DFT results

When monoclinic Ba₂V₃O₉ (P2₁) ((001) biaxial strain, ε = -1%) is calculated with PBEsol+DMFT, the largest long-lived d-shell local moment in the paramagnetic state is 0.992 μB and the largest instantaneous d-electron local moment is 1.577 μB. We ran OFR2 on rhombohedral Y₂TeS (R3m) and found that its electronic density of states near the Fermi level (within about 0.2 eV) is 0.179 states/eV per atom and its mean Fermi speed is 3.239 10⁵ m/s.